## ZrCl4 on a hydroxylated MgO(111) slab, bridging OH density 13.1 nm⁻², molecularly adsorbed at 1.09 per nm²
r2SCAN+rVV10 results
shortest Zr(adsorbate)-O(surface) bond length: 2.24 Å
shortest hydrogen bond donated by surface O-H groups, H···Cl distance: 2.06 Å
largest Δr(Zr–Cl) upon adsorption: 0.204 Å